Calculated properties

## ScZnAlO4 [R3m], (11-20) surface, 8.0 Å film
DFT (r2SCAN) results
electron affinity (EA): 2.40 eV

## Bi3SbTe6 [Cm, #8], freestanding sheet, 2 monolayers
r2SCAN+rVV10 results
remark: doubtful
electron affinity (EA): 4.40 eV

## WSTe [R3m], sheet, 1 layer
PBE+D3(BJ) results
remark: doubtful
electron affinity (EA): 3.01 eV

## SnZrS4 [P2/m, #10], freestanding sheet, 2 monolayers
hybrid DFT (HSE06) results
electron affinity (EA): 6.15 eV

## ordered Si0.5Ge0.5 [Pmma, #51], (0 0 1) surface plane, H-terminated 22.4 Å slab
vdW-DF2 results
electron affinity (EA): 4.21 eV

## pyrite-type ZnSe2 [Pa-3], (110) surface, 6.6 Å film
PBE+D3(BJ) results
electron affinity (EA): 4.27 eV

## β-TaNO, (0 0 1) surface plane, film thickness 7.7 Å
DFT (PBE) results
electron affinity (EA): 4.93 eV

## wurtzite indium nitride, (10-10) surface plane, film thickness 12.3 Å
DFT (PBE) results
electron affinity (EA): 4.88 eV
expt.: InN (P63mc): electron affinity = 5.8 eV (approximate value)

## sphalerite-type cadmium telluride, (1 1 0) surface plane, film thickness 6.9 Å
DFT (PBEsol) results
electron affinity (EA): 3.76 eV
expt.: CdTe (cubic, F-43m): electron affinity = 4.4 eV

## BiSbI6 [R3, #146], freestanding sheet, 2 monolayers
HSE06@PBE results
electron affinity (EA): 3.70 eV

## GaAlN2 [P3m1], (11-20) surface, 4.8 Å film
r2SCAN+D3(BJ) results
electron affinity (EA): 3.73 eV

## Al3PAs2 [P3m1, #156], (11-20) surface plane, film thickness 7.9 Å
DFT (r2SCAN) results
electron affinity (EA): 4.17 eV

## hafnium silicate (HfSiO4) [I41/amd, #141], (1 1 0) surface plane, film thickness 7.0 Å
DFT (PBE) results
electron affinity (EA): 3.66 eV

## ilmenite lithium niobate, (10-11) surface plane, film thickness 13.0 Å
r2SCAN+D3(BJ) results
electron affinity (EA): 3.56 eV
expt.: LiNbO3 (R3c): electron affinity = 1.5 eV

## GeSc2Se2Te2 [Imm2], (010) surface, 8.5 Å film
HSEsol results
electron affinity (EA): 3.92 eV

## cubic diamond (carbon), (1 1 1) surface plane, H-terminated 16.5 Å slab
DFT (r2SCAN) results
electron affinity (EA): 0.44 eV